BaAs3 (C2/m) / r2SCAN+rVV10+SOC / density of states N(E) averaged over approximately E$_F$ ± 0.2 eV 0.059 states/eV per atom
Rb$_3$ScCl$_6$ (R$\bar{3}$, #148) / PET-OMat-S (machine-learned potential) / bulk modulus B$_0$ 14 GPa
Sr$_6$SnPbNF (F$\bar{4}$3m, #216) / r2SCAN (remark: doubtful: the gap is so narrow that the bands may be inverted) / electron band mass 0.05 m0
F (C2/m, #12), at 4.5 GPa / HSE06+D3 / theoretical energy band gap 5.6 eV
2H delafossite InCuO$_2$ / PBEsol / highest phonon frequency at q = 0 for the cell used in the calculation 710.3 cm⁻¹
RhCu (P4/nmm, #129) / MS0 / density of states N(E) averaged over approximately E$_F$ ± 0.2 eV 0.811 states/eV per atom / mean Fermi velocity ⟨v$_F$⟩ 3.299 10⁵ m/s
MgSnF6 (Fm-3m) / PET-MAD-S 1.6 (machine-learned potential) (remark: without LO-TO splitting) / highest-frequency Γ mode without LO–TO splitting 663 cm⁻¹
Rb$_3$BAs$_2$ (C2/c, #15), +1.8% shear strain between [001] and [010] / r2SCAN / average nearest-neighbour interatomic distance 2.598 angstrom / minimum first-shell coordination distance d$_{min}$ of B 1.869 angstrom / longest B bond length in the first coordination shell 1.870 angstrom
Ag1 Cl6 Cs2 Ir1 (Fm-3m) / vdW-DF-cx / cell volume per atom 25 Å^3/atom
Mo$_2$Ru$_3$Ni (P3m1, #156) / HSE06 / density of states N(E) averaged over approximately E$_F$ ± 0.2 eV 0.773 states/eV per atom / modulus of rigidity (Hill average) 118.2 GPa / E$_{Hill}$ 313.2 GPa / elastic stiffness constant C$_{11}$ 457.3 GPa / elastic stiffness constant C$_{12}$ 268.2 GPa / elastic stiffness constant C$_{13}$ 175.6 GPa
MnAu$_2$Ga (Fm$\bar{3}$m, #225), +1.2% uniaxial strain along [110] / r2SCAN (remark: without LO-TO splitting) / highest-frequency Γ mode without LO–TO splitting 167 cm⁻¹
In$_3$AlP$_2$N$_2$ (Cmm2, #35) / rev-vdW-DF2 (remark: doubtful: it includes the strain energy of another functional's geometry) / formation energy -0.2 eV/atom
AuIn$_2$Sn$_2$Sb (R$\bar{3}$m, #166) / PBEsol / Drude ħω_p (rms average over x, y and z) 7.633 eV / Drude ħω_p (ab-plane component) 8.039 eV / c-axis unscreened plasma energy 6.746 eV / mean ρ$_0$ × λ over crystal directions 9.842 10⁻¹⁶ Ω m² / bulk resistivity × MFP, basal plane 9.274 10⁻¹⁶ Ω m² / product of resistivity and electron mean free path along the c direction 11.22 10⁻¹⁶ Ω m²
MgHg2S3 (Cc) / HSE06 / theoretical smallest direct gap 1.597 eV / hole conductivity effective mass (directional harmonic mean) 0.378 m0
SrMg$_3$SnN$_4$ (Cm, #8), +1.5% biaxial strain in the (001) plane / PBEsol / minimum optical phonon frequency ω$_{min}$ at the Γ point (imaginary modes negative) 56.97 cm⁻¹
TiPtS2Se2 (P3m1), -3% uniaxial strain along [1-100] / r2SCAN+D3(BJ) / density of states N(E) averaged over approximately E$_F$ ± 0.2 eV 0.105 states/eV per atom / strain-induced change in total energy 7.530 meV/atom / uniaxial stress σ (positive in tension) -3.784 GPa
Cd3ZnSe2Te2 (Amm2) / LDA / modulus of rigidity (Hill average) 17.77 GPa / E$_{Hill}$ 47.88 GPa / Voigt-Reuss-Hill Poisson ratio ν$_{VRH}$ 0.347 / longitudinal wave speed c$_L$ in a polycrystal 3.601 km s⁻¹ / transverse elastic wave velocity in the polycrystal 1.741 km s⁻¹ / Debye temperature (elastic) 189.9 K
CsICl2 (P63/mmc), on the lattice of RbICl2 / r2SCANh+SOC / theoretical energy band gap 3.1 eV
BaAuSi2Ge (I4mm) / SevenNet-0 (machine-learned potential) / modulus of rigidity (Hill average) 12.83 GPa / E$_{Hill}$ 35.94 GPa / elastic stiffness constant C$_{11}$ 86.29 GPa / elastic stiffness constant C$_{12}$ 61.67 GPa / elastic stiffness constant C$_{13}$ 52.23 GPa / elastic stiffness constant C$_{33}$ 60.82 GPa
ordered MgS0.2Se0.2Te0.6 (R3m) / PBEsol (remark: without LO-TO splitting) / highest-frequency Γ mode without LO–TO splitting 364 cm⁻¹
PbTa$_2$O$_6$ (C2/m, #12) / r2SCAN / bulk modulus B$_0$ 103 GPa
HfTiZn$_2$ (P4mm, #99), on the lattice of HfTiAg2 / HSE06 / theoretical energy band gap 0.0 eV
TiNbCoAl$_5$ (P4/mmm, #123) / BEEF-vdW / density of states N(E) averaged over approximately E$_F$ ± 0.2 eV 0.686 states/eV per atom
Co$_2$SnGe$_2$ (P$\bar{3}$m1, #164) / PBEsol / bulk modulus B$_0$ 137 GPa
Hf$_2$InB$_2$ (Cmmm, #65), on the lattice of Ti2InB2 / r2SCAN / theoretical energy band gap 0.0 eV
CdHg$_3$S$_3$Se (R3m, #160) / WC / theoretical energy band gap 0.0 eV
Pb$_2$Si$_3$C$_4$Ge (R3m, #160), at 6 GPa / r2SCAN / cell volume per atom 15 Å^3/atom
Y$_3$NiAl$_3$Ge$_2$ (P$\bar{6}$2m, #189) / LDA (remark: doubtful: it includes the strain energy of another functional's geometry) / formation energy -0.8 eV/atom
Ag1 Al3 Ir1 Mo3 (P3m1) / BLYP / cell volume per atom 17 Å^3/atom
Nb$_3$MoC$_2$N$_2$ (Pmm2, #25) / HSE06 / density of states N(E) averaged over approximately E$_F$ ± 0.2 eV 0.348 states/eV per atom
Ti$_3$As$_4$ (Pnma, #62) / LDA / theoretical energy band gap 0.0 eV
MgCd$_4$S$_5$ (I$\bar{4}$m2, #119) / WC / electron band mass 0.15 m0